With DFT-LDA, we obtain for Ca₂Y₄AlGaO₂ in I4/mmm, tetragonal a bulk elastic modulus of 87 GPa.